DFT results

r²SCAN+rVV10 gives RbNbO2S in P4mm a mass per unit volume of 4.12 g/cm^3, a formation energy ΔEcp relative to the most competing phases of 118 meV atom⁻¹ and a cohesion energy of 5.47 eV per atom.